Compound; Symmetry; Theory; Result
Cd2GeSiAs4; I-4, no. 82; r2SCAN+rVV10; "As-site Vzz -14.9 ×10²¹ V/m²; As quadrupolar asymmetry parameter ηQ 0.86; As NQCC (absolute value) 112 MHz; max. NQR freq. (As) 62.5 MHz"
C9H14BrN; P2_1, no. 4; r2SCAN+rVV10; "N-site Vzz 1.53 ×10²¹ V/m²; N quadrupolar asymmetry parameter ηQ 0.42; N NQCC (absolute value) 0.759 MHz; max. NQR freq. (N) 0.648 MHz; Br-site Vzz 5.72 ×10²¹ V/m²; Br quadrupolar asymmetry parameter ηQ 0.60"
radium magnesium fluoride (Ra2MgF6); I4/mmm, no. 139; r²SCAN; "Ra-site Vzz -0.75 ×10²¹ V/m²; Ra quadrupolar asymmetry parameter ηQ 0.00; Mg-site Vzz -2.13 ×10²¹ V/m²; Mg quadrupolar asymmetry parameter ηQ 0.00; Mg NQCC (absolute value) 10.2 MHz; max. NQR freq. (Mg) 3.07 MHz"
intermetallic Zr2Ag4Zn3; Fmmm, no. 69; r²SCAN; "Zr-site Vzz 2.99 ×10²¹ V/m²; Zr quadrupolar asymmetry parameter ηQ 0.95; Zr NQCC (absolute value) 12.7 MHz; max. NQR freq. (Zr) 3.39 MHz; Ag-site Vzz 5.14 ×10²¹ V/m²; Ag quadrupolar asymmetry parameter ηQ 0.69"
intermetallic VFeRhIr; I-4m2, no. 119; r²SCAN; "V-site Vzz 0.84 ×10²¹ V/m²; V quadrupolar asymmetry parameter ηQ 0.00; V NQCC (absolute value) 1.06 MHz; max. NQR freq. (V) 0.227 MHz; Fe-site Vzz 1.83 ×10²¹ V/m²; Fe quadrupolar asymmetry parameter ηQ 0.00"
intermetallic La3RuAg2; P2/m, no. 10; r²SCAN; "Ru-site Vzz -2.96 ×10²¹ V/m²; Ru quadrupolar asymmetry parameter ηQ 0.44; Ru NQCC (absolute value) 33.0 MHz; max. NQR freq. (Ru) 9.55 MHz"
Ca2La2Rh3; R-3m; r²SCAN; "Ca-site Vzz -2.19 ×10²¹ V/m²; Ca quadrupolar asymmetry parameter ηQ 0.00; Ca NQCC (absolute value) 2.16 MHz; max. NQR freq. (Ca) 0.464 MHz; La-site Vzz 4.60 ×10²¹ V/m²; La quadrupolar asymmetry parameter ηQ 0.00"
hafnium cobalt arsenide (HfCo4As2); P4_2/mnm, no. 136; r²SCAN; "Hf-site Vzz 6.56 ×10²¹ V/m²; Hf quadrupolar asymmetry parameter ηQ 0.69; Hf NQCC (absolute value) 535 MHz; max. NQR freq. (Hf) 109 MHz; Co-site Vzz -2.60 ×10²¹ V/m²; Co quadrupolar asymmetry parameter ηQ 0.83"
CaLaNS; R3m, no. 160; r²SCAN; "S-site Vzz 1.31 ×10²¹ V/m²; S quadrupolar asymmetry parameter ηQ 0.00; S NQCC (absolute value) 2.21 MHz; max. NQR freq. (S) 1.10 MHz"
PdCu6; R-3m; r²SCAN; "Pd-site Vzz -1.32 ×10²¹ V/m²; Pd quadrupolar asymmetry parameter ηQ 0.00; Pd NQCC (absolute value) 21.1 MHz; max. NQR freq. (Pd) 6.33 MHz"
intermetallic LaCu5Zn7; Imm2, no. 44; r²SCAN; "La-site Vzz 9.62 ×10²¹ V/m²; La quadrupolar asymmetry parameter ηQ 0.03; La NQCC (absolute value) 47.9 MHz; max. NQR freq. (La) 10.3 MHz"
intermetallic RhZn5; P-62m, no. 189; r²SCAN; "Rh-site Vzz 0.85 ×10²¹ V/m²; Rh quadrupolar asymmetry parameter ηQ 0.00"
intermetallic Sr3PdAu3; C2/m, no. 12; r²SCAN; "Pd-site Vzz 7.95 ×10²¹ V/m²; Pd quadrupolar asymmetry parameter ηQ 0.47; Pd NQCC (absolute value) 127 MHz; max. NQR freq. (Pd) 36.6 MHz"
intermetallic Ag5Zn4; I4/mmm, no. 139; r²SCAN; "Zn-site Vzz -1.13 ×10²¹ V/m²; Zn quadrupolar asymmetry parameter ηQ 0.36; Zn NQCC (absolute value) 3.33 MHz; max. NQR freq. (Zn) 0.975 MHz"
intermetallic La3Al2; Immm, no. 71; r²SCAN; "Al-site Vzz 1.00 ×10²¹ V/m²; Al quadrupolar asymmetry parameter ηQ 0.54; Al NQCC (absolute value) 3.54 MHz; max. NQR freq. (Al) 1.01 MHz"
AuNb(PO4)2; C2/m; r²SCAN; "Nb-site Vzz 2.52 ×10²¹ V/m²; Nb quadrupolar asymmetry parameter ηQ 0.28; Nb NQCC (absolute value) 19.5 MHz; max. NQR freq. (Nb) 3.23 MHz; P-site Vzz -4.03 ×10²¹ V/m²; P quadrupolar asymmetry parameter ηQ 0.40"